Computed values

Task: estimate the PET-MAD-S 1.6 (machine-learned potential) result for Zr2CN (space group P4/mmm, #123) (uniaxially strained by +2.25% along [100], zero transverse strain).
Answer: lowest optical-branch frequency at the BZ center (negative for an imaginary mode) 184.4 cm⁻¹

Q: What does DFT (r2SCAN) give for AgAu2Sn (space group F-43m, #216)?
A: The density of states within about 0.2 eV of the Fermi energy is 0.273 states/eV per atom and the mean magnitude of the group velocity on the Fermi surface is 9.770 10⁵ m/s.

Q: What does PBE+U give for Mn2PbNb2O9 (space group Cmc2_1, #36)?
A: The largest atomic spin magnetic moment is 3.960 Bohr magnetons.

Q: What does DFT-LDA give for W3Ge2Si4 (space group Cm, #8) (biaxially strained by +0.75% in the (100) plane)?
A: The strain energy is 2.246 meV atom⁻¹ and the avg. in-plane stress (+ = tension) is 3.990 GPa.